Compound, System, Theory, Remark, Result
TiAlN₂(001) [rock salt (100)]/AgGaS₂(101) stack, -, r2SCAN+rVV10 with HSE06 band edges, this method failed a lab check: a barrier's change between two metals on one substrate, n-type Schottky barrier height 1.07 eV; p-type Schottky barrier height 1.20 eV
Sc₂C(011̄1)/SrZnF₄(101) stack, -, r2SCAN+rVV10 with HSE06 band edges, this method failed a lab check: a barrier's change between two metals on one substrate, n-type Schottky barrier height 0.70 eV; p-type Schottky barrier height 6.96 eV
YMg(110)/Si₃Ge(112) [diamond structure (110)] stack, -, r2SCAN+rVV10 with HSE06 band edges, this method failed a lab check: a barrier's change between two metals on one substrate, n-type Schottky barrier height 0.28 eV; p-type Schottky barrier height 0.55 eV
Pt₂Si(101)/CdF₂(110) stack, -, r2SCAN+rVV10 with HSE06 band edges, this method failed a lab check: a barrier's change between two metals on one substrate, n-type Schottky barrier height 1.08 eV; p-type Schottky barrier height 4.14 eV
TiSi on a SiGe(001) substrate, -, r2SCAN with HSE06 band edges, -, n-type Schottky barrier height 0.67 eV; p-type Schottky barrier height 0.37 eV
HfH₂(101)/CaMg₂As₂(0001) stack, -, r2SCAN+rVV10 with HSE06 band edges, this method failed a lab check: a barrier's change between two metals on one substrate, n-type Schottky barrier height 0.51 eV; p-type Schottky barrier height 1.33 eV
BaMoO₃(110)/BeF₂(101̄1) stack, -, r2SCAN+rVV10 with HSE06 band edges, this method failed a lab check: a barrier's change between two metals on one substrate, n-type Schottky barrier height 2.58 eV; p-type Schottky barrier height 8.48 eV
CuAu(101) on top of wolframite-type InTaO₄(1̄11), -, r2SCAN+rVV10 with HSE06 band edges, -, n-type Schottky barrier height 2.18 eV
Pd₂B on a GaN(0001) substrate, -, r2SCAN with HSE06 band edges, this method failed its lab check, n-type Schottky barrier height 1.24 eV; p-type Schottky barrier height 1.91 eV
Fm-3m Co(100) on P21/c ZnAs2(100), -, r2SCAN+rVV10 with HSE06 band edges, this method failed a lab check: a barrier's change between two metals on one substrate, n-type Schottky barrier height 0.87 eV; p-type Schottky barrier height 0.01 eV
1L-WSe₂ contacted by Os(101̄0), -, r2SCAN+rVV10 with HSE06 band edges, "this method failed a lab check: a barrier's change between two contacts, against spectra", n-type Schottky barrier height 0.858 eV; p-type Schottky barrier height 0.891 eV
Ag on an AlGaN₂(101̄0) substrate, -, r2SCAN with HSE06 band edges, this method failed its lab check, n-type Schottky barrier height 2.21 eV; p-type Schottky barrier height 1.97 eV
Ni₂B on an InAlAs₂(001) substrate, -, r2SCAN with HSE06 band edges, this method failed its lab check, n-type Schottky barrier height 0.66 eV; p-type Schottky barrier height 0.70 eV
Hf₄CuSi₄ on a BeTe(001) substrate, -, r2SCAN with HSE06 band edges, this method failed its lab check, n-type Schottky barrier height 1.72 eV; p-type Schottky barrier height 0.69 eV
PdGa₅ on a Ge(110) substrate, -, r2SCAN with HSE06 band edges, this method failed its lab check, n-type Schottky barrier height 0.72 eV; p-type Schottky barrier height -0.06 eV
I4/m Zr5Te4(100) on P63/mmc BN(0001), -, r2SCAN+rVV10 with HSE06 band edges, this method failed a lab check: a barrier's change between two metals on one substrate, n-type Schottky barrier height 2.23 eV; p-type Schottky barrier height 3.29 eV
PtIn₂(110)/TiO₂(110) (P4₂/mnm) stack, -, r2SCAN+rVV10 with HSE06 band edges, this method failed a lab check: a barrier's change between two metals on one substrate, n-type Schottky barrier height 0.46 eV; p-type Schottky barrier height 2.91 eV
TiGe₂(111)/Mg₂Sn(110) stack, -, r2SCAN+rVV10 with HSE06 band edges, this method failed a lab check: a barrier's change between two metals on one substrate, n-type Schottky barrier height 0.19 eV; p-type Schottky barrier height -0.15 eV
Ir(111) on top of GeO₂(100) (rutile type), -, r2SCAN+rVV10 with HSE06 band edges, -, n-type Schottky barrier height 0.55 eV
TiN(001) on top of γ-LiAlO2-type LiAlO₂(100), -, r2SCAN+rVV10 with HSE06 band edges, -, n-type Schottky barrier height 1.76 eV
TiAl(101) on top of Mg-terminated cubic perovskite-type KMgF₃(001), -, r2SCAN+rVV10 with HSE06 band edges, -, n-type Schottky barrier height 3.52 eV
"TiSi₂ on a Si(111) substrate, with Pt segregation", -, r2SCAN with HSE06 band edges, this method failed its lab check, n-type Schottky barrier height 0.55 eV; p-type Schottky barrier height 0.57 eV
LaSn₃ on an O-terminated diamond(001) substrate, -, r2SCAN with HSE06 band edges, this method failed its lab check, n-type Schottky barrier height 4.44 eV; p-type Schottky barrier height 0.86 eV
P-6m2 NbN(10-10) on F-43m ZrCoBi(110), -, r2SCAN+rVV10 with HSE06 band edges, this method failed a lab check: a barrier's change between two metals on one substrate, n-type Schottky barrier height 0.37 eV; p-type Schottky barrier height 0.93 eV
monolayer SnS2 on NbC(100), -, r2SCAN+rVV10 with HSE06 band edges, "the sheet didn't stay whole; this method failed a lab check: a barrier's change between two contacts, against spectra", n-type Schottky barrier height 0.103 eV; p-type Schottky barrier height 2.36 eV
1L-ZrSe₂ contacted by W(100), -, r2SCAN+rVV10 with HSE06 band edges, "this method failed a lab check: a barrier's change between two contacts, against spectra", n-type Schottky barrier height 0.356 eV; p-type Schottky barrier height 0.687 eV
Ga substituting for Si at the C54-TiSi₂(311)/Si(111) interface, areal density 1.3 × 10¹⁴ cm⁻², HSE06, an idealized interface; the same calculation in r2SCAN failed its lab check, electron barrier height 0.61 eV; p-type SBH 0.54 eV
VNi₂Ga on an α-Ga₂O₃(0001) substrate, -, r2SCAN with HSE06 band edges, this method failed its lab check, n-type Schottky barrier height 0.84 eV; p-type Schottky barrier height 3.79 eV
a-Hf₀.₈Ca₀.₂O₁.₈/GaN gate stack, -, r2SCAN with hybrid band edges, a learned potential made the glass; this method failed a lab check: barrier for electrons, conduction band offset (barrier for electrons) 1.854 eV
Ni₂Ge(001)/ScAlN₂(100) [wurtzite (11-20)] stack, -, r2SCAN+rVV10 with HSE06 band edges, this method failed a lab check: a barrier's change between two metals on one substrate, n-type Schottky barrier height 2.72 eV; p-type Schottky barrier height 1.49 eV
Ti2Ga on H-terminated diamond(111), -, r2SCAN with HSE06 band edges, this method failed its lab check, n-type Schottky barrier height 4.64 eV; p-type Schottky barrier height 0.66 eV
ScIn₃ on a Si(001) substrate, -, r2SCAN with HSE06 band edges, this method failed its lab check, n-type Schottky barrier height 0.14 eV; p-type Schottky barrier height 0.98 eV